Calculated properties

We ran r2SCAN+rVV10 on a-Al$_{27.5}$Y$_{10.3}$Ca$_{5.2}$O$_{47.3}$N$_{9.7}$ (remark: a learned potential made the glass) and found that its density ρ is 3.601 g/cc, its Young's modulus of elasticity is 123 GPa, its average cation CN is 4.87, its average bond distance is 2.054 Å and its E$_{form}$ is -3.03 eV atom⁻¹.
We ran r2SCAN+D3 on a-S-Ge-Si (24 at.% Ge and 13 at.% Si, balance S) (remark: a learned potential made the glass) and found that its calculated E$_{g}$ (without band tails) is 2.45 eV.
When amorphous aluminum lanthanum hafnium oxide (Al$_{0.4}$La$_{0.38}$Hf$_{0.22}$O$_{1.61}$) is calculated with r2SCAN with HSE06's shift (remark: a learned potential made the glass), the calculated E$_{Tauc}$ is 5.55 eV and the RI at 633 nm is 1.941.
When a-Se-Sb (23 at.% Sb, balance Se) is calculated with r2SCAN (remark: a learned potential made the glass), the static relative permittivity is 19.5.